Calculated properties

Crystal; Case; Method; Remark; E_removal (neutral ZnCl to infinite separation, unrelaxed) [eV]
rearranged form of amorphous InGaZnO4 with OH, then modified (added HCl: 5.2 per nm²); recoil ejection of ZnCl from the surface, kick along the outward normal to the group ZnCl as a whole, which has 1 Zn-O and 2 Zn-Cl bonds to the surface and whose Zn lies 1.47 Å below the highest atom, 1.16 nm² cell at 0 K; r2SCAN; "not checked against measurements; a learned potential made the glass"; 6.12